First-principles data

Q: What does PBEsol ΔSCF on HSE06 geometries give for an O atom (bonded to 3 Hf at 2.03 to 2.19 Å; 4.9 Å from the defect's centre; 4.1 Å into the amorphous HfO2 from the interface) at an O vacancy (charge 0; 0.3 Å into the amorphous Al2O3 from the interface) in a stack of all-amorphous HfO2-on-Al2O3 stack (remark: atoms' shifts narrowly missed their lab check; one small model of the interface)?
A: The O 1s binding energy shift with respect to the same atom without the defect is 0.01 eV, the O 1s ΔBE, initial-state part (with defect minus without, same atom) is 0.04 eV and the final-state relaxation contribution to the O 1s BE shift vs. the same atom with no defect is -0.03 eV.

Q: What does HISS give for an N vacancy near the interface of Si3N4 on the polar faces of Al0.25Ga0.75N (3.7 Å into the amorphous Si3N4 from interface 2, the N face, (000-1), of Al0.25Ga0.75N against Si3N4, at a site bonded to 3 Si) (remark: one site in one model; a metastable level in HSE06; the glass itself may hold the carrier; the same calculation in HSE06 missed its lab check)?
A: The (+2/+1) charge transition level above the VBM of Al0.25Ga0.75N is 0.78 eV.

Task: estimate the RPBE//rev-vdW-DF2 result for the reaction Ni(dmap)2* → Ni(CH3N(CH2)CH2CH(CH3)O)(dmap)* + H* on Ni(111) (dmap: 1-dimethylamino-2-propoxide) (remark: this method puts whole depositions too far uphill).
Answer: reaction energy with each species adsorbed separately 0.20 eV

Q: What does optB88-vdW//rev-vdW-DF2 give for Zr(N(CH3)2) adsorbed on Si-terminated ZrSi2(021) (axes c < a < b) (remark: the same calculation in rev-vdW-DF2 missed its lab check)?
A: The formation energy taking Zr(s), CH4(g), NH3(g) and H2(g) as the reference states is -0.07 eV.

Task: estimate the r²SCAN on r²SCAN+rVV10 geometries result for a Cl atom (in Cl3Hf; bonded to Hf) of the adsorbed product of the step HfCl4 → HfCl3* + Cl* on clean Mo(110) surface (coverage 0.89 per nm²) (remark: the product may have lower forms; a charge-transfer final state, so the main line may lie higher).
Answer: Bader atomic charge q(Cl) in the core-hole final state, hole charge counted 0.02 e and number of electrons gained by the adsorbate on core-hole formation from Bader analysis, which overestimates the charge transfer 0.76

Task: estimate the r2SCAN result for an O atom (bonded to 2 In, 1 Ga and 1 Zn; 3.74 Å from the defect) at an O vacancy (charge +2; the missing O was bonded to 2 In, 1 Ga and 1 Zn; nearest metals In at 2.3 Å, Zn at 2.4 Å, In at 2.4 Å, Ga at 2.7 Å and Zn at 3.2 Å) in a-InGaZnO4 obtained at a quenching rate of 3 K ps⁻¹ (remark: such values missed their lab check; a learned potential made the glass).
Answer: electric quadrupole coupling constant C_Q of the O-17 nucleus 4.03 MHz and electric field gradient asymmetry parameter 0.32

Task: estimate the transition-state theory on ωB97M-V//r²SCAN+rVV10 with a CCSD(T) cluster correction result for the reaction C2H4(g) → C2H4* (addition to dangling bonds; one C atom bonds to each site) at the two atoms of one dimer (bare Ge and bare Ge) on otherwise H-terminated Si(001)-(2×1) (2.36 nm² cell) (remark: r2SCAN+rVV10 missed its lab check on barriers).
Answer: log10 of the number of barrier crossings per second per free site from the gas at 1 Torr, 400 °C 2.6, log10 of the number of barrier crossings per second per free site from the gas at 1 Torr, 600 °C 2.4, log10 of the number of barrier crossings per second per free site from the gas at 1 Torr, 800 °C 2.4, log10 of the number of barrier crossings per second per free site from the gas at 1 Torr, 1000 °C 2.4, log₁₀ of the first-order rate constant for reaction from the adsorbed state, in s⁻¹, at 400 °C 9.0 and log₁₀ of the first-order rate constant for reaction from the adsorbed state, in s⁻¹, at 600 °C 9.7

Q: What does PBE0-D3(BJ)//ωB97X-D3(BJ) give for the gas-phase dissociation AlCl3(py) → AlCl3 + pyridine (py: pyridine) (remark: not checked against measurements)?
A: The bond cleavage energy at 0 K is 1.77 eV.

Task: estimate the r²SCAN+rVV10 result for SiH3(NiPr2) adsorbed on TiN(111) whose next N layer is made up entirely of O, with one H per three O, attached to O (coverage 1.08 per nm², intact) (remark: an idealized termination).
Answer: Bader charge on the adsorbate (net, positive for electron loss) 0.08 e and adsorption-induced work function change -0.29 eV

Q: What does r²SCAN ΔSCF on r²SCAN+rVV10 geometries give for an S atom (bonded to 2 O) of intact adsorbed SO2 on bare Si(100), with buckled dimers (p(2×2)) (coverage 0.85 per nm²) (remark: not checked against measurements)?
A: The initial-state contribution to the S 2p3/2 core-level shift relative to S bonded to 2 O in gas-phase SO2 is -1.92 eV.

Task: estimate the PBEsol result for Hf0.5Zr0.5O2 (Pca2₁) ((001) film at +2% biaxial strain, one quasi-random Hf16Zr16O64 cell) (remark: not checked against measurements).
Answer: calculated band gap 4.03 eV

Task: estimate the r²SCAN + Boltzmann transport with a constant mean free path result for monoclinic ordered Zr0.5Ti0.5Te2 (space group P2/m, no. 10) (r2SCAN structure, axes b < c < a) (remark: this method missed its lab check; without dispersion, so weakly bound layers or chains may lie too far apart; so anisotropic that a polycrystal's value can lie far from the mean).
Answer: directional mean of the ordinary Hall coefficient for ωcτ ≪ 1 at 295 K (RH < 0 for electrons) -36.0 ×10⁻¹⁰ m³/C

Task: estimate the r2SCAN result for Sb_N at the inversion domain boundary with the IDB* structure on the (10-10) plane in hexagonal aluminum nitride (AlN) (space group P6_3mc, no. 186) (charge 0).
Answer: Bader charge of Sb at the site nearest the fault plane -2.22 e, d_min(Sb–X) at the site nearest the fault plane, X = any neighboring atom 2.331 Å, Bader charge of Sb far from the fault -2.19 e, nearest-neighbor distance of Sb far from the fault 2.352 Å and relaxation volume at a bulk-like site far from the fault plane 24.3 Å^3

Q: What does HSE06 on r²SCAN+rVV10 geometries give for a free-standing ZrO2 slab (parent phase: polar orthorhombic Pca21, orientation: (001), cation layers: 2) (polar axis c, bare, faces named by its polarization as cut) (remark: not checked against measurements; the film left that phase as it relaxed, and what it became depends on the search)?
A: The surface excess energy per unit area relative to the parent crystal, averaged over both sides is 1.166 J/m^2, the energy measured from that of the bulk P21/c monoclinic structure is 1034.3 meV per cation and the E_vac at the face with positive polarisation charge referenced to E_vac at the face with negative polarisation charge is 0.00 eV.

Task: estimate the PBEsol + Landauer transport result for the Σ9 (111)/(-1-15)[1-10] asymmetric tilt grain boundary in fcc Rh (remark: the same calculation in r2SCAN missed its lab check).
Answer: RA 0.361 fΩ m², 1 − T̄ for electrons incident from the (111) grain (T̄ = mean transmission probability) 43.2 %, 1 − T̄ for electrons incident from the (-1-15) grain (T̄ = mean transmission probability) 47.0 % and ballistic Landauer conductance per unit area 1.249 ×10¹⁵ S/m²

Task: estimate the r2SCAN result for La- and Ta-codoped o-ZrO2 (Pca2₁), La at 12.5% and Ta at 12.5% of the cation sublattice (stress-free, one quasi-random Zr24La4Ta4O64 cell, single domain, axis 1 the long one and 3 along the polarization as counted from fluorite) (remark: not checked against measurements; the polar phase is strongly distorted; uncertain, as one strain is very soft; functionals disagree widely).
Answer: d33 -10.9 pm/V